{"formula": "corundum (aluminium oxide)", "case": "Ge_Al-V_Al, charge -1, spin 1/2, about C1 symmetry, nucleus: Al with 6 O at 1.86 to 1.94 Å, 1.89 Å from the atom with the most spin", "xc": "PBEsol on HSE06 geometries", "remark": "the isotropic part lacks core polarization", "isotropic component of the aluminum-27 hyperfine interaction [MHz]": -15.4, "axial part b of the aluminum-27 hyperfine interaction (A∥ = A_iso + 2b) [MHz]": 0.75}